O replacing P at a full screw dislocation in InP (indium(III) phosphide) [F-43m, No. 216] (Burgers vector 1/2⟨110⟩, line along ⟨110⟩, core structure: glide set, reconstructed with a double period, one defect per 16.7 Å of line) was studied in dielectric-dependent r²SCAN hybrid on r²SCAN geometries (remark: the same calculation in r2SCAN missed its lab check in Si), where its binding energy to the dislocation (positive if they attract, charge +1) equals 1.38 eV.